Calculated properties

According to r2SCAN, an O atom (bonded to 1 In and 2 Ga at 1.83 to 2.10 Å) (the higher in coupling of 2 such) in a-InGaZnO4 at a low density of 4.75 g/cm³ (non-defective cell, melt-quench realization 6) (remark: such values missed their lab check; a learned potential made the glass) has a C_Q(¹⁷O) of 5.36 MHz and an EFG tensor asymmetry of 0.35.
At the LAK on r2SCAN geometries level, an O atom (bonded to 1 In and 2 Zn; 3.20 Å from the defect) at an O vacancy holding one H (charge -1; as H on metal; the missing O was bonded to 2 In and 2 Zn; nearest metals Zn at 1.8 Å, In at 2.0 Å, Zn at 2.3 Å, In at 2.7 Å and In at 3.7 Å) in amorphous oxide with a metal composition of In:Ga:Zn = 5:1:6 (remark: such values missed their lab check; a learned potential made the glass; it may ionize in a larger cell; metals trap two of the electrons, and in HSE06 such forms are almost never as stable as charge +1) shows a C_Q(¹⁷O) of -3.67 MHz.
At the r2SCAN with semicore states level, an O atom (bonded to 2 In and 1 Ga at 1.90 to 2.18 Å) in amorphous In-Ga-Zn oxide (In:Ga:Zn = 1:2:1) (defect-free, quenched sample 2) (remark: such values missed their lab check; a learned potential made the glass) shows a C_Q(¹⁷O) of 3.78 MHz.
According to LAK on r2SCAN geometries, an O atom (bonded to 3 Ga; 2.69 Å from the defect) at an O vacancy (charge +2; the missing O was bonded to 4 Ga; nearest metals Ga at 2.1 Å, Ga at 2.2 Å, Ga at 2.3 Å, Ga at 2.4 Å and Ga at 3.3 Å) in amorphous Ga2O3 (remark: such values missed their lab check; a learned potential made the glass) has a C_Q(¹⁷O) of 6.15 MHz.
According to r2SCAN, an O atom (bonded to 2 In and 1 Ga; 1.89 Å from the defect) at an O vacancy (charge +2; the missing O was bonded to 1 In, 1 Ga and 2 Zn; nearest metals Zn at 1.9 Å, Ga at 2.0 Å, In at 2.0 Å, Zn at 2.7 Å and Zn at 3.7 Å) in amorphous oxide with a metal composition of In:Ga:Zn = 2:1:1 (remark: such values missed their lab check; a learned potential made the glass; includes a lasting rearrangement of the glass) has a C_Q(¹⁷O) of 5.92 MHz and an EFG tensor asymmetry of 0.05.
At the LAK on r2SCAN geometries level, an O atom (bonded to 4 In; 3.44 Å from the defect) at interstitial H (charge -1; as a hydroxyl; nearest metals Zn at 2.5 Å, In at 2.6 Å, In at 2.7 Å, In at 3.4 Å and In at 3.6 Å) in amorphous oxide with a metal composition of In:Ga:Zn = 10:1:1 (remark: such values missed their lab check; a learned potential made the glass; it may ionize in a larger cell; metals trap two of the electrons, and in HSE06 such forms are almost never as stable as charge +1; includes a lasting rearrangement of the glass) shows a C_Q(¹⁷O) of -1.18 MHz.
According to HSE06 on r2SCAN geometries, an O atom (bonded to 1 In and 2 Ga at 1.88 to 2.12 Å) in amorphous In-Ga-Zn oxide (In:Ga:Zn = 2:2:1) (defect-free, quenched sample 7) (remark: such values missed their lab check; a learned potential made the glass) has a C_Q(¹⁷O) of 5.45 MHz.
At the HSE06 on r2SCAN geometries level, an O atom (bonded to 2 In and 1 Ga; 3.05 Å from the defect) at an O vacancy holding one H (charge +1; as H on metal; the missing O was bonded to 3 In and 1 Ga; nearest metals Ga at 1.8 Å, In at 2.3 Å, In at 2.4 Å, In at 2.8 Å and In at 3.7 Å) in amorphous In-Ga oxide (In:Ga = 3:1) (remark: such values missed their lab check; a learned potential made the glass) shows a C_Q(¹⁷O) of 5.05 MHz.
According to LAK on r2SCAN geometries, an O atom (bonded to 1 Ga and 3 Zn; 3.47 Å from the defect) at an O vacancy holding two H (charge 0; as two H on metals; the missing O was bonded to 2 In, 1 Ga and 1 Zn; nearest metals In at 2.1 Å, In at 2.1 Å, Ga at 2.3 Å, Zn at 2.8 Å and Ga at 3.3 Å) in amorphous oxide with a metal composition of In:Ga:Zn = 3:1:2 (remark: such values missed their lab check; a learned potential made the glass; includes a lasting rearrangement of the glass) has a C_Q(¹⁷O) of -2.56 MHz.
At the r2SCAN level, an O atom (bonded to 4 In; 3.86 Å from the defect) at an O vacancy (charge +2; the missing O was bonded to 2 In and 1 Zn; nearest metals Zn at 2.0 Å, In at 2.4 Å, In at 2.6 Å, In at 3.1 Å and Zn at 3.1 Å) in amorphous oxide with a metal composition of In:Ga:Zn = 4:2:3 (remark: such values missed their lab check; a learned potential made the glass) shows a C_Q(¹⁷O) of -2.72 MHz and an EFG tensor asymmetry of 0.30.
According to r2SCAN with semicore states, an O atom (bonded to 3 In and 1 Ga at 1.96 to 2.39 Å) in amorphous In-Ga oxide (In:Ga = 2:1) (defect-free, quenched sample 1) (remark: such values missed their lab check; a learned potential made the glass) has a C_Q(¹⁷O) of 4.06 MHz.
At the r2SCAN level, an O atom (neighbours Ga at 1.95 Å (which has 5 O), Zn at 1.99 Å (4 O), In at 2.13 Å (6 O); 3.48 Å from the defect) at an O vacancy (charge 0; the missing O was bonded to 1 In and 2 Ga; nearest metals In at 1.4 Å, Ga at 2.0 Å, Ga at 2.5 Å, Zn at 3.5 Å and Ga at 3.5 Å) in amorphous In-Ga-Zn oxide (In:Ga:Zn = 2:3:1) (remark: such values missed their lab check; a learned potential made the glass) shows a C_Q(¹⁷O) of -2.96 MHz and an EFG tensor asymmetry of 0.29.
At the r2SCAN level, an O atom (bonded to 2 In and 2 Zn; 3.94 Å from the defect) at interstitial H (charge -1; as H on metal; nearest metals In at 1.8 Å, Zn at 2.3 Å, Zn at 2.6 Å, Zn at 2.7 Å and In at 3.2 Å) in amorphous In-Zn mixed oxide with a molar In-to-Zn ratio of 1:1 (remark: such values missed their lab check; a learned potential made the glass; usually not the lowest form at this charge) shows a C_Q(¹⁷O) of -1.25 MHz and an EFG tensor asymmetry of 0.13.
At the LAK on r2SCAN geometries level, an O atom (bonded to 4 In at 2.16 to 2.24 Å) in amorphous oxide with a metal composition of In:Ga:Zn = 5:1:3 (non-defective cell, melt-quench realization 3) (remark: such values missed their lab check; a learned potential made the glass) shows a C_Q(¹⁷O) of 2.17 MHz.
At the LAK on r2SCAN geometries level, an O atom (bonded to 1 In and 2 Ga; 2.41 Å from the defect) at an O vacancy holding one H (charge +1; as H on metal; the missing O was bonded to 1 In, 1 Ga and 1 Zn; nearest metals Zn at 1.7 Å, Ga at 2.0 Å, In at 2.6 Å, Ga at 3.1 Å and Ga at 3.2 Å) in amorphous oxide with a metal composition of In:Ga:Zn = 1:3:2 (remark: such values missed their lab check; a learned potential made the glass) shows a C_Q(¹⁷O) of 4.95 MHz.
At the r2SCAN level, an O atom (bonded to 3 In; 3.67 Å from the defect) at an O vacancy holding one H (charge +1; as H on metal; the missing O was bonded to 4 In; nearest metals In at 2.2 Å, In at 2.2 Å, In at 2.4 Å, In at 2.6 Å and In at 3.6 Å) in am-In2O3 (remark: such values missed their lab check; a learned potential made the glass; includes a lasting rearrangement of the glass) shows a C_Q(¹⁷O) of 4.90 MHz and an EFG tensor asymmetry of 0.76.
At the HSE06 on r2SCAN geometries level, an O atom (bonded to 1 In, 1 Ga and 1 Zn at 1.82 to 2.11 Å) in amorphous In-Ga-Zn oxide (In:Ga:Zn = 1:1:2) (defect-free, quenched sample 4) (remark: such values missed their lab check; a learned potential made the glass) shows a C_Q(¹⁷O) of 5.30 MHz.
According to LAK on r2SCAN geometries, an O atom (bonded to 1 In and 2 Ga; 3.75 Å from the defect) at an O vacancy holding two H (charge +2; as one H on metal and a hydroxyl; the missing O was bonded to 2 In and 1 Ga; nearest metals Ga at 1.9 Å, In at 2.3 Å, In at 2.3 Å, Ga at 3.6 Å and In at 3.7 Å) in amorphous In-Ga mixed oxide with a molar In-to-Ga ratio of 1:1 (remark: such values missed their lab check; a learned potential made the glass) has a C_Q(¹⁷O) of 4.76 MHz.
At the r2SCAN with semicore states level, an O atom (bonded to 3 Zn at 1.88 to 1.99 Å) in amorphous oxide with a metal composition of In:Ga:Zn = 1:1:4 (non-defective cell, melt-quench realization 4) (remark: such values missed their lab check; a learned potential made the glass) shows a C_Q(¹⁷O) of 4.16 MHz.
At the HSE06 on r2SCAN geometries level, an O atom (bonded to 3 Ga; 3.86 Å from the defect) (the lower in coupling of 2 such) at interstitial H (charge -1; as H on metal; nearest metals Ga at 1.5 Å, In at 3.0 Å, In at 3.0 Å, Ga at 3.1 Å and Ga at 3.2 Å) in amorphous In-Ga oxide (In:Ga = 1:2) (remark: such values missed their lab check; a learned potential made the glass; usually not the lowest form at this charge) shows a C_Q(¹⁷O) of 3.76 MHz.